Calculated properties

rev-vdW-DF2 predicts that a neutral S-on-Se antisite (S_Se) (site 2 of 2) in a sheet of Zr3S2Se4 (27 atoms per supercell) has an ionization potential of 6.11 eV.

HISS predicts that the (010) surface of K2SrCd2O4 [C2/m] (7.4 Å film) has an ionization potential of 5.15 eV.